Simulation summary

Within ωB97M-V//r2SCAN+rVV10, the reaction HfCl3* → HfCl2* + Cl* (further dissociation; following HfCl4 → HfCl3* + Cl*; the grafted Hf is bonded to two O of the surface) on clean monoclinic ZrO2(-111) (surface supercell of 1.33 nm²) (remark: not checked against measurements) is found to have a reaction energy of 0.60 eV and a reaction energy (to the product, at the best site found) of 0.46 eV.
Within PBE0-D3(BJ)//ωB97X-D3(BJ), gaseous InMe2 (name: dimethylindium) (remark: not checked against measurements) is found to have a vertical ionization energy of 6.82 eV, an adiabatic ionization energy of 5.81 eV, a vertical electron affinity of 0.74 eV, an adiabatic electron affinity of 1.16 eV and an anion vertical detachment energy of 1.38 eV.
a rutile cell of 8 TiO2 formula units in which tin replaces 1 of the titanium atoms ((110) thin film strained to match RuO2 in plane, space group C2/m, a ≤ b in the ideal rutile setting) was studied in LDA (remark: the same calculation in PBEsol on the r2SCAN+rVV10 structure missed its lab check), where its optical permittivity along a equals 7.06, its optical permittivity along b equals 7.06 and its optical permittivity along c equals 8.08.
layered hexagonal (held flat) AlN with Mg on 16.7% of the cation sites and Ta on 8.33% of the cation sites (clamped to the wurtzite phase's (0001) plane at +3% biaxial strain, one quasi-random Al36Mg8Ta4N48 cell) was studied in HSE06 on r2SCAN+rVV10 geometries (remark: not checked against measurements), where its highest filled level relative to the wurtzite film's (aligned at the anions) equals 0.80 eV and its lowest empty level relative to the wurtzite film's (aligned at the anions) equals -0.83 eV.
Within r2SCAN with semicore states, an O atom (bonded to 1 Ga and 2 Zn at 1.80 to 1.97 Å) in a-InGaZnO4 at a low density of 4.75 g/cm³ (non-defective cell, melt-quench realization 1) (remark: such values missed their lab check; a learned potential made the glass) is found to have a quadrupole coupling C_Q of ¹⁷O of -5.28 MHz.
Within ωB97M-V without VV10//ωB97X-D3(BJ), gaseous GeH3Me (name: methylgermane) is found to have a dipole moment of 0.69 D.
an Ga3≡N• dangling bond near the Si3N4/polar GaN interfaces (1.1 Å deep in GaN, interface 2, N-face (000-1) GaN/Si3N4) was studied in HSE06 (remark: one site in one model; shallow levels aren't counted), where its stable charge with the Fermi level at the VBM of GaN equals 0.00 e and its stable charge with the Fermi level at the CBM of GaN equals -1 e.
Within r2SCAN+rVV10, one HF molecule in organosilicate glass (SiCOH) with CH3/Si = 1 (Si22C22O33H66 model) (transition state at a single cell's bottleneck: centre to nearest atom of the empty glass 1.32 Å, shortest guest–glass separation H···O 1.54 Å) (remark: the glass is a bond-switching model; a lower path may be missing) is found to have a Bader charge of the molecule of -0.06 e, a bond length in the molecule of 0.965 Å, a largest displacement of an atom of the glass of 1.12 Å and a strain energy of the glass of 0.33 eV.
Within B3LYP-D4/C-PCM with no outer waters, the aqueous [CrF2(OH)(H2O)3] complex (octahedral quartet, three unpaired electrons) is found to have a O-H bond length of the most positive H of 0.973 Å, a zero-point energy of 239.4 kJ/mol and a coordination number of Cr of 6.
Within r²SCAN, the B_Si–C_Si complex in 4H-SiC (4H polytype, charge +1, C1 symmetry, local vibrational mode: the 2nd highest of 5 found about its light atoms, mostly of atoms other than the defect's C and B, in a phonon gap) (remark: its lab check passed, but had no case like this; the structure may be metastable in r2SCAN; the structure changed as it relaxed; further local modes may be missing) is found to have an isotope shift of the harmonic wavenumber (¹³C in place of ¹²C at the defect's C) of -1.0 cm-1.
Within rev-vdW-DF2, BF adsorbed on Mo(110) is found to have a shortest bond from adsorbate B to surface Mo of 2.23 Å and a B-F bond length within the adsorbate of 1.33 Å.
a single gas-phase pair of neutral N and Se atoms (lowest-energy state found, with respect to the isolated atoms) was studied in scalar-relativistic ωB97M-V (remark: not checked against measurements), where its interaction energy (0.4 Å apart) equals 955.6 eV, its interaction energy (0.45 Å apart) equals 683.8 eV, its interaction energy (0.5 Å apart) equals 501.5 eV, its interaction energy (0.6 Å apart) equals 287.3 eV, its interaction energy (0.7 Å apart) equals 174.5 eV and its interaction energy (0.8 Å apart) equals 106.6 eV.
Within transition-state theory on ωB97M-V//PBE0-D3(BJ), the gas-phase reaction Al(OiPr)3 → AlH(OiPr)2 + Me2CO (remark: not checked against measurements; the saddle lies below the separated products) is found to have a log10 of the high-pressure rate constant in s⁻¹ (200 °C) of -1.8, a log10 of the high-pressure rate constant in s⁻¹ (300 °C) of 1.1 and a log10 of the high-pressure rate constant in s⁻¹ (400 °C) of 3.1.
Within HSE06, the In_Si defect in diamond cubic Si (Fd-3m) (charge 0, spin 1/2, about Cs symmetry, nucleus: Si with 4 Si at 2.35 to 2.36 Å, 6.14 Å from the atom with the most spin, mean of 2 alike) (remark: the cell is far too small for this state) is found to have a net spin on the atom (in its Voronoi cell) of 0.022 electrons, a net p spin on the atom (in its PAW sphere) of 0.010 electrons and a net d spin on the atom (in its PAW sphere) of 0.001 electrons.
Nb_Hf in free-standing monolayer 1T-HfSe2 was studied in rev-vdW-DF2, where its most stable charge with Fermi level in mid gap equals 0.00 e.
a single gas-phase pair of neutral Be and Cr atoms (lowest electronic state found, unrestricted calculation) was studied in scalar-relativistic PBE0 (remark: unlike r2SCAN's), where its net number of unpaired spins (0.45 Å apart) equals 2, its net number of unpaired spins (0.5 Å apart) equals 2, its net number of unpaired spins (0.6 Å apart) equals 2, its net number of unpaired spins (0.7 Å apart) equals 2, its net number of unpaired spins (0.8 Å apart) equals 2 and its net number of unpaired spins (0.9 Å apart) equals 2.
an adsorbed layer of NO on Si-terminated Mo5Si3(110) (A = 1.01 nm²) was studied in optB88-vdW//rev-vdW-DF2 (remark: not checked against measurements; at best metastable in rev-vdW-DF2; lies above a mixture of thinner and denser layers in rev-vdW-DF2), where its mean adsorption energy per adsorbate (negative if bound) (8.0 per nm²) equals -1.97 eV.
Ce on Ti's site in rutile TiO2 (P42/mnm) was studied in DD-RSH-CAM (remark: less sure for a partly filled d or f shell; not checked against measurements), where its transition level above valence band (+2/0) equals 0.59 eV and its transition level below conduction band (+2/0) equals 3.48 eV.
Within RPBE ΔSCF on r2SCAN+rVV10 geometries, a Si atom (bonded to 4 I) of gaseous silicon tetraiodide (SiI4) (molecule in vacuo) is found to have a core-level Si 2p3/2 binding energy (from the vacuum level, calibrated to one measured line) of 108.51 eV and a core-level Si 2p3/2 binding-energy shift (relative to Si bonded to 4 H in gaseous SiH4) of 1.41 eV.
Within binary-encounter-Bethe (BEB) theory on Hartree-Fock orbitals with an ωB97M-V threshold, gaseous AsO2F (name: fluorodioxoarsenic) (remark: not checked against measurements) is found to have an electron-impact ionization rate coefficient (Maxwellian electrons, kT = 2 eV) of 2.5e-17 m³/s, an electron-impact ionization rate coefficient (Maxwellian electrons, kT = 3 eV) of 3.6e-16 m³/s, an electron-impact ionization rate coefficient (Maxwellian electrons, kT = 5 eV) of 3.7e-15 m³/s and an electron-impact ionization rate coefficient (Maxwellian electrons, kT = 10 eV) of 2.7e-14 m³/s.
Within transition-state theory on ωB97M-V//r2SCAN+rVV10, the reaction O-H* + MoO2Br2 → O-MoOBr2(OH)* on methylated amorphous SiO2 as a model for SiOCH, with 2.8 Si–CH3 nm⁻² and 1.4 OH nm⁻² (lateral cell area 1.45 nm², under 10 Pa of gas) (remark: r2SCAN+rVV10 missed its lab check on sticking probabilities; one patch of a glass that a learned potential made; the product can fall back, so it assumes a further step that takes 1 s; the slab may have a lower form; with estimated vibrations) is found to have a log10 of the net rate per site in s⁻¹, ignoring competing reactions (150 °C) of -9.1, a log10 of the net rate per site in s⁻¹, ignoring competing reactions (250 °C) of -10.1, a log10 of the net rate per site in s⁻¹, ignoring competing reactions (350 °C) of -10.8 and a log10 of the net rate per site in s⁻¹, ignoring competing reactions (450 °C) of -11.3.
Within B2GP-PLYP-D3(BJ)//ωB97X-D3(BJ), the gas-phase dissociative electron attachment e⁻ + ZnCl2(OMe2) → ZnCl(OMe2) + Cl⁻ (remark: not checked against measurements) is found to have a thermochemical threshold energy at 0 K of 1.09 eV.
An O atom (bonded to 2 Al at 1.74 to 1.79 Å with an angle of 114°; 3.1 Å into the amorphous Al2O3 from the interface at the Si face (0001) of 4H-SiC) in a stack of Al2O3 on 4H-SiC(0001) was studied in HSE06 (remark: one small model of the interface), where its intrinsic-atomic-orbital (IAO) charge of O (ground state) equals -0.92 e.
the aqueous cleavage of the Ga-O bond of Ga(OH)2(H2O)-OSn(OH)3 (a cluster model of an oxide of In, Ga, Zn or Sn, such as IGZO or ITO) by OH⁻ (1 M etchant, +3 explicit H2O, hydrolytic cleavage) was studied in ωB97M-V/SMD//B3LYP-D4 (remark: this method missed its lab check; includes the metal's uptake of water; the metal may hold too few waters; forms with a further bridge, which can be much lower, were left out), where its Gibbs energy of the reactant complex relative to the separated reactants (25 °C) equals -116.8 kJ/mol, its Gibbs energy of the transition state relative to the separated reactants (Ga-O breaks, 25 °C) equals -94.6 kJ/mol and its Gibbs energy of the product complex relative to the separated reactants (25 °C) equals -95.7 kJ/mol.
Ge in place of one Si atom in the top plane of the Si/Ti-terminated C54-TiSi2(131) surface (c > b > a cell setting) was studied in BEEF-vdW on rescaled rev-vdW-DF2 geometries (remark: the same calculation in rev-vdW-DF2 missed its lab check on pure metals), where its substitution energy (Ge taken from solid Ge, Si returned to solid Si) equals -0.16 eV and its segregation energy (from the like site 4.6 Å deep, negative if this site is favored) equals -0.54 eV.
Ge–Ge scission by F⁻ in aqueous media (germanium modeled as the Ge(GeH3)F2–GeH3 cluster) (3 additional explicit water molecules, 1 M etchant, associative mechanism) was studied in ωB97M-V/SMD//B3LYP-D4 (remark: this method missed its lab check; no saddle was found, so a constrained structure stands in for it), where its electronic energy of the first transition state relative to the separated reactants (Ge-F forms) equals -31.7 kJ/mol.
Within r2SCAN-D4//ωB97X-D3(BJ), the gas-phase dissociation MnMe(CO)4 → Mn(CO)4 + CH3 (remark: not checked against measurements; a ground state's spin is unsure) is found to have a bond dissociation energy at 0 K of 2.05 eV.
Within PBEsol, B-substituted wurtzite Al0.75Sc0.25N (4.17% cation-site substitution) (zero stress, single Al34Sc12B2N48 SQS, lowest-energy unconstrained switching path found, 48 f.u. reversed) (remark: not checked against measurements) is found to have a switching barrier of 62.5 meV per formula unit.
Within PBE0-D3(BJ)//ωB97X-D3(BJ), the gas-phase dissociative electron attachment e⁻ + ZnCl2(py) → ZnCl(py)⁻ (as loosely held pieces) + Cl (py: pyridine) (remark: not checked against measurements) is found to have a thermochemical threshold energy at 0 K of 2.97 eV.
The reaction aniline → NHPh* + H* (by N-H scission) on clean Ta(110) (supercell area of 1.23 nm²) was studied in rev-vdW-DF2//r2SCAN+rVV10 (remark: not checked against measurements), where its reaction energy (from the separated reactants to the adsorbed products, with the surface annealed) equals -4.36 eV.
Within LAK on r2SCAN geometries, an O atom (bonded to 2 In and 2 Zn; 3.14 Å from the defect) at interstitial H (charge -1; as a hydroxyl; nearest metals Zn at 2.4 Å, Zn at 2.5 Å, In at 2.6 Å, Zn at 2.7 Å and In at 2.9 Å) in amorphous In-Zn-O with In:Zn = 1:5 (remark: such values missed their lab check; a learned potential made the glass; it may ionize in a larger cell; metals trap two of the electrons, and in HSE06 such forms are almost never as stable as charge +1) is found to have a quadrupole coupling C_Q of ¹⁷O of -2.18 MHz.
Within r2SCAN+rVV10, Ca and Hf co-doped wurtzite AlN (8.33% and 8.33% of cation sites, respectively) ((0001) film, in-plane biaxial strain 0%, a single quasi-random Al40Ca4Hf4N48 configuration) (remark: not checked against measurements) is found to have a lattice constant a of 3.203 Å and a lattice constant c of 5.044 Å.